compound & space group & system & method & remark & result & expt. \\
\hline
Au$_4$PdY & R3m, #160 & substitutional Cd on the Au site (CdAu) (6-fold site), doped with 25% cadmium & DFT (PBEsol) & - & density of states N(E) averaged over approximately E$_F$ ± 0.4 eV 0.404 states/eV per atom & - \\
In$_3$Ca & P6$_3$/mmc, #194 & neutral B interstitial (B$_{i}$), 24-atom supercell, Ca-rich conditions & DFT-LDA & doubtful: it includes the strain energy of another functional's geometry & energy of formation 1.9 eV & - \\
Ga$_2$InTe$_4$(101) surface & I$\bar{4}$2m, #121 & 16.3 Å slab & r2SCAN+SOC & - & density of states N(E) averaged over approximately E$_F$ ± 0.2 eV 0.393 states/eV per atom & - \\
Pt$_7$Mg$_3$ & C2/m, #12 & - & HSE06 hybrid DFT & - & density of states N(E) averaged over approximately E$_F$ ± 0.2 eV 0.507 states/eV per atom & - \\
Au5Cu4 & I4/mmm & - & SG4 & - & density of states N(E) averaged over approximately E$_F$ ± 0.2 eV 0.281 states/eV per atom & - \\
lithium sulfide & P6$_3$/mmc, #194 & - & r2SCAN meta-GGA & - & cell length a 3.911 Å; unit-cell parameter c 7.060 Å; volumetric mass density 1.632 g cm⁻³; ⟨d$_{NN}$⟩ 2.293 Å; minimum distance between any two atoms 2.233 Å & Li2S (cubic, Fm-3m): density 1.64 g/cm³ (298 K) \\
Sr2CoTcO6(100) surface & #87 & 10.9 Å thick layer & HISS & not the ground state & magnetic moment per atom 0.2 μB/atom & - \\
IrCoGe2 & Fm-3m & (110) surface, 4.2 Å film & DFT-LDA & - & work function Φ 5.1 eV & - \\
ZnPt$_3$Ti$_2$(100) surface & C2/m, #12 & 12.3 Å slab & DFT (PBEsol) & - & γ$_{surf}$ 2.1 J/m² & - \\
HgZn2S3 & - & (11-20) film, about 8 Å thick (on the ordered crystal's own axes), with Se for the outermost S & PBEsol+D3(BJ) & - & ionisation energy 5.8 eV & - \\
SnMnAg$_2$S$_4$ & I$\bar{4}$, #82 & substitutional Bi on the Sn site (BiSn), substitution level 1/4 & r2SCAN meta-GGA & - & substitution energy 1.4 eV & - \\
Y3ScAg2 & P4/mmm & (110) surface, 5.0 Å film & mBEEF & doubtful: it includes the strain energy of another functional's geometry & γ$_{surf}$ 0.9 J/m² & - \\
CaLaAsSe & R3m & - & BEEF-vdW & - & m$_e$* 0.38 mₑ & - \\
Zn$_5$CdMg$_2$O$_8$ & P3m1, #156 & neutral vacant Zn site (VZn) (site 2 of 5), pure-element reservoirs, 64-atom supercell & PET-OMat-S (machine-learned potential) & - & energy of formation 5.3 eV & - \\
cubic spinel copper chromite & - & - & r2SCAN meta-GGA & - & cell length a 8.297 Å & a = 8.35 Å (spinel) \\
HfS6SnTi & Cm & - & HISS & - & computed E$_g$ (direct) 1.961 eV; m$_h$* (harmonic average over directions) 0.816 mₑ & - \\